{"formula": "reaction Ru(cyclo[C(CH(CH2)(CH3))CHCHC(CH3)CHCH])(chd)* → Ru(chd)* + cyclo[C(CH(CH2)(CH3))CHCHC(CH3)CHCH]* on Ru(10-15)", "case": "chd: 1,3-cyclohexadiene", "xc": "harmonic transition-state theory on r2SCAN+rVV10//rev-vdW-DF2", "remark": "the same calculation in rev-vdW-DF2 missed its lab check on barriers; the barrier may be too low, as DFT didn't follow the whole path", "log10 of the forward rate constant in s⁻¹ (200 °C)": 11.7, "log10 of the forward rate constant in s⁻¹ (300 °C)": 11.9, "log10 of the forward rate constant in s⁻¹ (400 °C)": 12.1, "log10 of the backward rate constant in s⁻¹ (300 °C, per site at unit coverages)": 1.5}
{"formula": "the reaction MoO2Br2* → MoO2Br* + Br* on Mo(111)", "xc": "harmonic transition-state theory on RPBE//rev-vdW-DF2", "remark": "the barrier may be too low, as DFT didn't follow the whole path; it probably has a faster way to split", "log10 of the forward rate constant in s⁻¹ (200 °C)": 12.0, "log10 of the forward rate constant in s⁻¹ (300 °C)": 12.1, "log10 of the forward rate constant in s⁻¹ (400 °C)": 12.1, "log10 of the backward rate constant in s⁻¹ (300 °C, per site at unit coverages)": 5.7, "log10 of the reaction probability per collision from the gas (300 °C)": 0.0}